{"compound": "Rb2MnCl4", "space_group": "I4/mmm", "method": "r²SCAN+U+rVV10", "Rb c-axis RMS displacement at 298 K [Å]": 0.135, "root mean square atomic displacement (Rb, ⊥ c, 298 K) [Å]": 0.175, "Mn c-axis RMS displacement at 298 K [Å]": 0.127, "root mean square atomic displacement (Mn, ⊥ c, 298 K) [Å]": 0.110, "Cl c-axis RMS displacement at 298 K [Å]": 0.149, "root mean square atomic displacement (Cl, ⊥ c, 298 K) [Å]": 0.160}